First-principles data

ωB97X-D3(BJ) predicts that the exchange reaction CrO₂Cl₂(g) + SiH₂I₂(g) → CrO₂ClI(g) + SiH₂ClI(g) has an interatomic distance R(Cr-I) of the newly created bond in the first product of 2.45 Å, a MBO(Cr–I) for the new bond in the first product of 1.16, a Hirshfeld charge of Cr in the first product of 0.63 e, a length of the newly formed Si–Cl bond in the second product of 2.04 Å, a Mayer bond index for the Si-Cl bond formed in the second product of 1.18 and a charge on the silicon centre in the second product by Hirshfeld partitioning of 0.30 e.